PBEsol on HSE06 geometries run on quartz (SiO2) in No. 154, substitutional germanium on the silicon site next to substitutional boron on the silicon site, charge +1, spin 1, about C1 symmetry, nucleus: O with 1 B at 1.46 Å and 1 Si at 1.69 Å, with the most spin (remark: HSE06, which gave the structure, may spread the hole too far) finished: isotropic part of the ¹⁷O hyperfine tensor = -8.19 MHz, ¹⁷O anisotropic HFCC A_aniso (A∥ = A_iso + 2A_aniso) = -31.7 MHz, ¹⁷O quadrupole coupling constant = 7.50 MHz, Voronoi spin population of the atom = 0.413 electrons